formula	space group	functional	mean atomic volume [Å³/atom]
trigonal Zn7BeSe7Te	P3m1	PET-OMAD-S (machine-learned potential)	22